Calculations on Ca2TiO4 (Pnma) with r2SCAN meta-GGA yield an isochoric specific heat at 298 K of 0.702 J/(g K). Calculations on holes in monoclinic CaB₂O₂(OH)₄ (calcium metaborate dihydrate) (No. 15) with r2SCAN + spin-orbit coupling yield a Seebeck coefficient at 900 K (doping 1e+18 per cm³) of 833 μV/K, a Seebeck coefficient at 900 K (doping 1e+19 per cm³) of 634 μV/K, a Seebeck coefficient at 900 K (doping 1e+20 per cm³) of 436 μV/K and a Seebeck coefficient at 900 K (doping 1e+21 per cm³) of 238 μV/K. Calculations on holes in orthorhombic SiNF (No. 31) with r2SCAN + spin-orbit coupling yield a highest power factor over relaxation time (300 K) of 10 ×10¹⁰ W/(m K² s), a highest power factor over relaxation time (600 K) of 29 ×10¹⁰ W/(m K² s) and a highest power factor over relaxation time (900 K) of 47 ×10¹⁰ W/(m K² s). With r2SCAN meta-GGA, we obtain for tetragonal Ga₂Cr₅Ti (No. 115) (600 K) (remark: metallic, and in good metals electrons carry most of the heat; the lattice part leaves out scattering by electrons, so may be too high) a lattice thermal conductivity (a) of 6.0 W/(m K), a lattice thermal conductivity (b) of 6.0 W/(m K) and a lattice thermal conductivity (c) of 5.3 W/(m K). With PBEsol + spin-orbit coupling, we obtain for Hf5ZnSb3 (P63/mcm) a phonon energy below which half of the resistivity at 77 K lies of 11 meV. With r2SCAN+U, we obtain for double perovskite FeSr₂SbO₆ (No. 14) (600 K) a lattice thermal conductivity (a) of 1.9 W/(m K), a lattice thermal conductivity (b) of 1.9 W/(m K) and a lattice thermal conductivity (c) of 1.8 W/(m K). Calculations on holes in tetragonal GeS (germanium(II) sulfide) (No. 129) with HSE06 + spin-orbit coupling yield a Seebeck coefficient at 600 K (doping 1e+18 per cm³) of 539 μV/K, a Seebeck coefficient at 600 K (doping 1e+19 per cm³) of 346 μV/K, a Seebeck coefficient at 600 K (doping 1e+20 per cm³) of 184 μV/K and a Seebeck coefficient at 600 K (doping 1e+21 per cm³) of 81 μV/K. Calculations on tetragonal ZnNi(CN)₄ (zinc nickel cyanide) (No. 132) with r2SCAN meta-GGA yield an electron Frohlich coupling of 2.49, an electron polaron binding of 95 meV, an electron polaron mass of 3.6 m_e and a mean longitudinal polar phonon of 37 meV. Calculations on holes in CF-type calcium monoaluminate with HSE06 + spin-orbit coupling yield a Seebeck coefficient at 600 K (doping 1e+18 per cm³) of 723 μV/K, a Seebeck coefficient at 600 K (doping 1e+19 per cm³) of 525 μV/K, a Seebeck coefficient at 600 K (doping 1e+20 per cm³) of 329 μV/K and a Seebeck coefficient at 600 K (doping 1e+21 per cm³) of 152 μV/K. Calculations on InSnSb (P3m1) with PBEsol + spin-orbit coupling yield a superconducting gap of 0.27 meV, a gap spread of 34 %, a London penetration depth of 40 nm, a coherence length of 500 nm, a Sommerfeld coefficient with phonon enhancement of 4.5 mJ/(K² mol of formula units) and a states of both spins at Fermi level of 0.38 per eV per atom. With HSE06 + spin-orbit coupling, we obtain for holes in Ag3NbS4 (P-43m) a Seebeck coefficient at 600 K (doping 1e+18 per cm³) of 685 μV/K, a Seebeck coefficient at 600 K (doping 1e+19 per cm³) of 488 μV/K, a Seebeck coefficient at 600 K (doping 1e+20 per cm³) of 295 μV/K and a Seebeck coefficient at 600 K (doping 1e+21 per cm³) of 123 μV/K. Calculations on olivine-type Mg₂GeSe₄ (300 K) with r2SCAN meta-GGA yield a frequency below which heat is carried in 100 nm grains (50%) of 48 cm-1 and a frequency below which heat is carried in 100 nm grains (90%) of 106 cm-1. With HSE06 + spin-orbit coupling, we obtain for tetragonal CdHg₂MgSe₄ (No. 121) a undoped Seebeck coefficient with scattering by density of states (600 K) of -859 μV/K and a undoped Seebeck coefficient with scattering by density of states (900 K) of -565 μV/K. Calculations on hexagonal BiCuCa (No. 194) with r2SCAN + spin-orbit coupling (remark: The undoped crystal's own electrons and holes change the coefficient by 10 μV/K or more up to 10²⁰ per cm³ at 300 K, up to 10²⁰ at 600 K and up to 10²⁰ at 900 K, and the second set's often at heavier doping and lower temperature too. Those values, of which some even have their sign reversed, hang on the overlap, and on giving electrons and holes the same relaxation time. r2SCAN can close a real gap) yield a undoped conductivity over relaxation time (300 K) of 22 ×10¹⁸ per Ω m s, a undoped conductivity over relaxation time (600 K) of 24 ×10¹⁸ per Ω m s and a undoped conductivity over relaxation time (900 K) of 28 ×10¹⁸ per Ω m s. With r2SCAN meta-GGA, we obtain for Rb3Nb(O2)4 (I-42m) a strongest infrared line of 533 cm-1, a strongest infrared line's intensity of 851 km/mol, a total infrared intensity of 2581 km/mol and a highest polar longitudinal frequency of 893 cm-1. Calculations on holes in tetragonal SiTe₂ (silicon ditelluride) (No. 122) with HSE06 + spin-orbit coupling yield a Seebeck coefficient at 300 K (doping 1e+18 per cm³) of 403 μV/K, a Seebeck coefficient at 300 K (doping 1e+19 per cm³) of 214 μV/K, a Seebeck coefficient at 300 K (doping 1e+20 per cm³) of 80 μV/K and a Seebeck coefficient at 300 K (doping 1e+21 per cm³) of 51 μV/K. With r2SCAN + spin-orbit coupling, we obtain for chalcopyrite zinc tin nitride (remark: The undoped crystal's own electrons and holes change the coefficient by 10 μV/K or more up to 10¹⁹ per cm³ at 600 K and up to 10²⁰ at 900 K, and the second set's often at heavier doping and lower temperature too. Those values, of which some even have their sign reversed, hang on the gap, and on giving electrons and holes the same relaxation time. r2SCAN usually makes a gap too narrow. HSE06 gives these bands a gap of 1.18 eV) a undoped carriers of each sign (300 K) of 3.2e+15 per cm³, a undoped carriers of each sign (600 K) of 4.4e+17 per cm³ and a undoped carriers of each sign (900 K) of 2.9e+18 per cm³. Calculations on monoclinic Cd₂SO₆H₂ (No. 15) with r2SCAN meta-GGA yield a mean on site force constant (Cd) of 146 N/m, a mean on site force constant (H) of 275 N/m, a mean on site force constant (S) of 1188 N/m and a mean on site force constant (O) of 357 N/m. Calculations on orthorhombic MgSr₂As₂ (No. 36) with r2SCAN+rVV10 yield a formation energy of -1.28 eV/atom. Calculations on fergusonite thulium orthoniobate with r2SCAN meta-GGA (remark: without LO-TO splitting) yield a highest zone-center phonon of 814 cm-1. Calculations on Sc3NiPd2 (P4/mmm) with r2SCAN meta-GGA yield a resistivity at 300 K of 12.0 μΩ cm. With r2SCAN meta-GGA, we obtain for monoclinic Pr₅As₂O₁₀Cl (No. 12) (remark: 4f levels left out) a computed least direct gap of 3.67 eV. Calculations on holes in orthorhombic silicon diphosphide (No. 55) with r2SCAN + spin-orbit coupling yield a highest power factor over relaxation time (300 K) of 7.9 ×10¹⁰ W/(m K² s), a highest power factor over relaxation time (600 K) of 17 ×10¹⁰ W/(m K² s) and a highest power factor over relaxation time (900 K) of 27 ×10¹⁰ W/(m K² s). Calculations on tetragonal Ni₂TlS₂ (No. 139) with r2SCAN meta-GGA (remark: without LO-TO splitting) yield a highest zone-center phonon of 314 cm-1. With r2SCAN meta-GGA, we obtain for orthorhombic ZrHf₂N₄ (No. 63) (remark: without LO-TO splitting) a highest zone-center phonon of 718 cm-1. Calculations on tetragonal PtMn₂Ti₃ (No. 123) with r2SCAN meta-GGA yield an electron phonon coupling lambda of 0.11, a three lowest branches share of lambda of 41 %, a superconducting temperature of 0.00 K, a superconducting temperature anisotropic of 0.00 K, a Sommerfeld coefficient with phonon enhancement of 3.2 mJ/(K² mol of formula units) and a states of both spins at Fermi level of 0.20 per eV per atom. Calculations on electrons in fluorite-type strontium dichloride (No. 225) with HSE06 + spin-orbit coupling yield a Seebeck coefficient at 300 K (doping 1e+18 per cm³) of -377 μV/K, a Seebeck coefficient at 300 K (doping 1e+19 per cm³) of -194 μV/K, a Seebeck coefficient at 300 K (doping 1e+20 per cm³) of -107 μV/K and a Seebeck coefficient at 300 K (doping 1e+21 per cm³) of -47 μV/K. With r2SCAN + spin-orbit coupling, we obtain for CdSnAsP (Cc) (remark: The undoped crystal's own electrons and holes change the coefficient by 10 μV/K or more up to 10¹⁸ per cm³ at 600 K and up to 10¹⁹ at 900 K, and the second set's often at heavier doping and lower temperature too. Those values, of which some even have their sign reversed, hang on the gap, and on giving electrons and holes the same relaxation time. r2SCAN usually makes a gap too narrow. HSE06 gives these bands a gap of 0.74 eV) a undoped carriers of each sign (300 K) of 7.7e+14 per cm³, a undoped carriers of each sign (600 K) of 1.2e+17 per cm³ and a undoped carriers of each sign (900 K) of 9.8e+17 per cm³. Calculations on orthorhombic Al₂BaSi₂ (No. 62) with r2SCAN + spin-orbit coupling (remark: The undoped crystal's own electrons and holes change the coefficient by 10 μV/K or more up to 10²⁰ per cm³ at 300 K, up to 10²⁰ at 600 K and up to 10²¹ at 900 K, and the second set's often at heavier doping and lower temperature too. Those values, of which some even have their sign reversed, hang on the overlap, and on giving electrons and holes the same relaxation time. r2SCAN can close a real gap. HSE06 gives these bands no gap) yield a undoped conductivity over relaxation time (300 K) of 19 ×10¹⁸ per Ω m s, a undoped conductivity over relaxation time (600 K) of 21 ×10¹⁸ per Ω m s and a undoped conductivity over relaxation time (900 K) of 26 ×10¹⁸ per Ω m s. Calculations on rhombohedral RhGaSr₃O₆ (No. 167) with r2SCAN meta-GGA yield a rms displacement along one axis at 298 K (Sr) of 0.075 Å, a rms displacement along one axis at 298 K (Ga) of 0.068 Å, a rms displacement along one axis at 298 K (Rh) of 0.055 Å and a rms displacement along one axis at 298 K (O) of 0.087 Å. Calculations on electrons in orthorhombic In₃BF₆ (No. 63) with HSE06 + spin-orbit coupling yield a highest power factor over relaxation time (300 K) of 10 ×10¹⁰ W/(m K² s), a highest power factor over relaxation time (600 K) of 26 ×10¹⁰ W/(m K² s) and a highest power factor over relaxation time (900 K) of 43 ×10¹⁰ W/(m K² s). With r2SCAN+rVV10, we obtain for monoclinic HgAg₂GeTe₃Se (No. 8) a mean phonon frequency of 107 cm-1, a Debye temperature of the mean phonon frequency of 205 K, a widest phonon gap of 42 cm-1, a zero point energy of 19.9 meV/atom and an isochoric specific heat at 298 K of 0.204 J/(g K).